With r2SCAN, we obtain for Hf3Cu4Sn4 (No. 12) a ΔE_f of -0.18 eV/atom.
Calculations on Pt4TlAs4P2 (No. 15) with r2SCAN yield a ΔE_f of -0.52 eV/atom.
With r2SCAN, we obtain for PbSiF6 (No. 148) a ΔE_f of -3.15 eV/atom.
Calculations on Sm3Y2Pd2Sb (No. 121) with r2SCAN yield a ΔE_f of -0.82 eV/atom.
In experiments on Mo3Si (Pm-3n), the formation enthalpy is -113 kJ/mol. With r2SCAN, we obtain for Cr3Si-type Mo3Si a ΔE_f of -0.33 eV/atom.
With r²SCAN+rVV10, we obtain for HfSeS (No. 216) a ΔE_f of -1.66 eV/atom.
Calculations on orthorhombic MgSiN2 (Pna21) with r2SCAN yield a ΔE_f of -1.37 eV/atom.
With r2SCAN, we obtain for NaCaAcCl6 (No. 143) a ΔE_f of -2.64 eV/atom.
With PBE, we obtain for CsNi3Sn5 (No. 191) a ΔE_f of -0.23 eV/atom.
With r²SCAN+rVV10, we obtain for CsCaP (No. 129) a ΔE_f of -1.01 eV/atom.
Calculations on Re10Ga11Si9 (P4) with r2SCAN yield a ΔE_f of -0.29 eV/atom.